Computed values

alpha-aluminum(III) oxide in R-3c, no. 167, oxygen vacancy next to a hafnium-on-aluminum substitution, charge 0, spin 1/2, about C1 symmetry, nucleus: Al with 5 O at 1.85 to 2.00 Å, 3.15 Å from the atom with the most spin by r²SCAN on HSE06 geometries => e²qQ/h of ²⁷Al 1.82 MHz, spin-up minus spin-down electron count in the atom's Voronoi cell -0.029 electrons
wurtzite AlN in P63mc, B on Al's site next to interstitial N, charge 0, spin 1/2, about Cs symmetry, nucleus: Al with 4 N at 1.88 to 1.91 Å, 4.21 Å from the atom with the most spin, mean of 2 alike by HSE06 => e²qQ/h of ²⁷Al 1.70 MHz, η_EFG 0.45, spin-up minus spin-down electron count in the atom's Voronoi cell 0.003 electrons, l = 1 component of the spin population in the atom's PAW sphere 0.001 electrons